DFT results

ordered Sn₀.₅Ge₀.₅N (010) surface (space group Ima2), 11.5 Å slab | HSE06@PBE | calculated direct band gap 1.628 eV
B1 SeSr (110) surface, 13.2 Å slab | LAK | ionization potential 4.4 eV
K₂NiO₂ (space group I4/mmm), P_O, (001)-oriented, in-plane biaxial strain of -1%, 1 of 10 sites doped | PBE+U | net spin magnetisation per cell 9 Bohr magnetons | largest atomic spin magnetic moment 1.403 Bohr magnetons
InTe, Cd_In in a sheet, site fraction 1/18 | HSEsol (remark: doubtful) | ionization potential 5.6 eV
alpha-MoTe₂, 2D sheet, 2 ML | rev-vdW-DF2 | average nearest-neighbor distance ⟨dNN⟩ 2.728 Å | thickness t measured between outermost atomic centres 10.71 Å | average interlayer spacing 7.088 Å
Al₂CoRu (110) surface (space group P4/mmm), 8.2 Å slab | DFT (PBEsol) | average nearest-neighbor distance ⟨dNN⟩ 2.470 Å | slab thickness between the outermost nuclei 6.274 Å | minimum atomic pair distance r_min 2.402 Å
CGe₂Sn₃ (space group P3m1), V_Sn[0] (next to 1 C), supercell of 24 atoms | DFT (PBEsol) (remark: doubtful: the result may have an error that comes from the set-up or the analysis) | average outward displacement of the defect's nearest neighbors -0.105 Å
Al₃Cu₂ (101̄1) surface (space group P3̄m1), 8.8 Å slab | r2SCAN meta-GGA | WF 4.3 eV